First-principles data

Compound & Case & Functional & Surface energy [J m-2] \\
\hline
CsCl-type ThBi & (2 2 1) facet & PBE & 0.8 \\
orthorhombic perovskite NaPaO$_3$ & (0 1 0) facet & r²SCAN+rVV10 & 1.2 \\